Calculated properties

Crystal & System & Method & Remark & Result \\
\hline
O monovacancy close to the am-SiO2/beta-Ga2O3(-201) heterointerface & 6.1 Å into the β-Ga2O3 layer from interface 1, site with 4 gallium neighbours & HSE06 & one site in one model; a metastable level; not converged with the cell's size; this method missed its lab check & defect transition energy (+2/+1) measured upward from the top of the β-Ga2O3 valence band 3.80 eV; transition level below conduction band of β-Ga2O3 (+2/+1) 0.39 eV; (+2/+1) charge transition level above the VBM of amorphous SiO2 4.62 eV; trap depth below the conduction band of amorphous SiO2, +2/+1 transition 2.85 eV \\
O vacancy with added N near the interface of amorphous Al2O3 on β-Ga2O3(-201) & a-Al2O3 side of interface 2, d = 0.7 Å & TASK & one site in one model; a metastable level in HSE06; includes a wider rearrangement of the stack; an unsure charge correction; the same calculation in HSE06 missed its lab check & defect transition energy (+5/+4) measured upward from the top of the β-Ga2O3 valence band 1.17 eV \\